DFT results

Task: estimate the rev-vdW-DF2 result for the reaction Ru(C2H5)F4* → Ru(C2H4)F4* + H* on Ru(0001) (remark: this method missed its lab check).
Answer: forward activation barrier from the adsorbed reactant 0.71 eV

Q: What does DFT-LDA give for perovskite LaLuO3 ((001) film at -1% biaxial strain, space group P21/m, pseudocubic axes a ≤ b, single domain at 0 K and fixed strain) (remark: not checked against measurements)?
A: The mean static relative permittivity is 28.8, the out-of-plane static dielectric constant is 28.7, the total (electronic + ionic) dielectric constant along a is 24.5, the total (electronic + ionic) dielectric constant along b is 33.4 and the zero-frequency relative permittivity for E ∥ c is 28.6.

Task: estimate the PBEsol ΔSCF on r2SCAN+rVV10 geometries result for an F atom (bonded to Si of the surface; one of 2 alike) of reacted XeF2 (split into Xe (with no bond to the surface) and 2 × F (on Si)) on hydrogen-terminated silicon (110) with one hydrogen atom on each outermost silicon atom (coverage = 0.80/nm2) (remark: its lab check passed, but had no case like this; other products may be lower).
Answer: F 1s BE (vs. E_vac of the adsorbate-free surface, one-point calibration to experiment) 690.01 eV

Q: What does PBEsol on r2SCAN+rVV10 geometries give for a free-standing (001) slab of polar orthorhombic (Pca21) HfO2 with 6 cation layers (polar axis: c, cell area: 26 Å², adsorbed H2O: 1 per face, H⁺ moved from positive to negative face: 1) (remark: not checked against measurements)?
A: The specific surface energy (mean of both faces, relative to the crystal and free H2O at 0 K) is 0.69 J m⁻², the total energy referenced to the bulk monoclinic (P21/c) crystal and isolated H2O molecules at T = 0 K is 247.4 meV per cation and the polymorph energy of the bulk from which the slab was cut, measured from the monoclinic (P21/c) bulk is 60.0 meV per cation.

Q: What does DFT (r2SCAN) give for a free-standing 1.47 nm diameter [110] nanowire of Al (Fm-3m) (30 atoms per repeat) (remark: not checked against measurements)?
A: The energy per atom relative to the bulk crystal at 0 K is 0.289 eV atom⁻¹ and the excess energy normalized by the nominal surface area at 0 K is 1.07 J m⁻².

Q: What does optB88-vdW//rev-vdW-DF2 give for the elementary step CH2CHC* → CHCHC* + H* on the Ru/Si-terminated (110) surface of RuSi in the CsCl structure type (remark: not checked against measurements)?
A: The ΔE_r (each adsorbed species calculated separately) is 0.27 eV.

Task: estimate the PBE0-D3(BJ) result for the gas-phase reaction SiMe(NH2)3 → Si(NH2)3 + Me.
Answer: bond dissociation enthalpy at 298 K 378.3 kJ/mol and ΔrS(298 K, 1 bar) 166 J/(mol K)

Task: estimate the r2SCAN with semicore states result for an O atom (bonded to 1 In, 2 Ga and 1 Zn at 1.93 to 2.43 Å) in amorphous In-Ga-Zn oxide (In:Ga:Zn = 2:2:1) (defect-free, quenched sample 5) (remark: such values missed their lab check; a learned potential made the glass).
Answer: ¹⁷O quadrupole coupling C_Q (eQV_zz/h) 2.95 MHz

Task: estimate the transition-state theory on HSE06-D3(BJ)//r2SCAN+rVV10 result for the reaction N-H* + PH3 → N-PH2* + H2 on amorphous Si2N2O with surface coverages of 1.7 nm⁻² for NH2, 3.4 nm⁻² for OH and 3.4 nm⁻² for NH (10 Pa gas pressure, 1.18 nm² cell) (remark: r2SCAN+rVV10 missed its lab check on sticking probabilities; its edge-sharing tetrahedra may be unusually reactive; one patch of a glass that a learned potential made; the slab has a lower form).
Answer: lg(r_net / s⁻¹) per site, competing pathways excluded, T = 150 °C -23.9, lg(r_net / s⁻¹) per site, competing pathways excluded, T = 250 °C -19.3, lg(r_net / s⁻¹) per site, competing pathways excluded, T = 350 °C -16.2 and lg(r_net / s⁻¹) per site, competing pathways excluded, T = 450 °C -13.9

Task: estimate the r2SCAN + transition-state theory result for oxygen vacancy in 1:4:1 amorphous In-Ga-Zn oxide (In:Ga:Zn cation ratio) (mean across samples) (remark: a learned potential made the glass; not checked against measurements).
Answer: common logarithm of the defect's diffusion coefficient in cm² s⁻¹, charge state +2, 100 °C -20.3, common logarithm of the defect's diffusion coefficient in cm² s⁻¹, charge state +2, 200 °C -16.4, common logarithm of the defect's diffusion coefficient in cm² s⁻¹, charge state +2, 300 °C -13.9 and common logarithm of the defect's diffusion coefficient in cm² s⁻¹, charge state +2, 400 °C -12.1

Task: estimate the DFT-LDA result for TiO2:Al (rutile, 2 Al_Ti + 1 V_O in 8 f.u.) (P1 configuration, lowest in energy of those found, (101) film with biaxial strain η = +1%, ideal rutile setting, single domain at T = 0 K and constant strain) (remark: the same calculation in r2SCAN+rVV10 missed its lab check; undoped rutile TiO2 comes out much too soft).
Answer: mean static relative permittivity 44.0, out-of-plane static dielectric constant 60.1, total (electronic + ionic) dielectric constant along a 29.6, total (electronic + ionic) dielectric constant along b 30.1 and zero-frequency relative permittivity for E ∥ c 72.5

Task: estimate the DFT (r2SCAN) result for the Mo-S complex formed by replacing two Cu atoms with one Mo and one S in Cu (Fm-3m, No. 225) (108-site supercell, 3.92 Å apart, on lattice sites 3.57 Å apart, sharing no host neighbours).
Answer: excess relaxation volume of the pair over the two separated defects combined 1.0 Å^3, maximum displacement d_max of the host atoms 0.07 Å, Bader charge on Mo 0.53 e, d_min(Mo-Cu) 2.55 Å, offset Δr(Mo) from the lattice site 0.06 Å and Bader charge on S -0.72 e

Task: estimate the r2SCAN-D4//ωB97X-D3(BJ) result for gaseous Si(SiH3)F (name: fluoro(silyl)silicon) (remark: not checked against measurements).
Answer: EA_v 1.36 eV, electron affinity (adiabatic) 1.54 eV and first VDE of the corresponding monoanion 1.68 eV

Q: What does r2SCAN+rVV10//rev-vdW-DF2 give for the reaction 3/4 [Al(N(CH3)2)3]2(g) + IrCl(CO)3(g) → IrAl(s) + 1/2 Al(N(CH3)2)Cl2(g) + 4 CH3NCH2(g) + 3 CO(g) + 2 H2(g) (remark: this method missed its lab check, putting depositions too far uphill)?
A: The electronic contribution to the reaction energy is 6.76 eV, the reaction Gibbs energy at 200 °C with all gaseous species at partial pressures of 1 bar is 0.27 eV, the reaction Gibbs energy at 300 °C with all gaseous species at partial pressures of 1 bar is -0.89 eV and the reaction Gibbs energy at 400 °C with all gaseous species at partial pressures of 1 bar is -2.05 eV.

Task: estimate the r2SCAN+rVV10//rev-vdW-DF2 result for SiH3OC(CH3)(CHC(CH3)(O))* → acac* + SiH3* on Ni/Si-terminated NiSi(111) (acac: acetylacetonate) (remark: the same calculation in rev-vdW-DF2 missed its lab check).
Answer: transition-state energy referenced to the vapour-phase reactant -2.13 eV

Q: What does ωB97X-D3(BJ) give for gaseous CrO2(OH)2⁺ (doublet, cation of: dihydroxodioxochromium)?
A: The maximum Hirshfeld spin population (α − β) of one monoatomic oxygen ligand on the central chromium is 0.95 and the Hirshfeld spin population ρ_s of each hydroxo group is 0.00.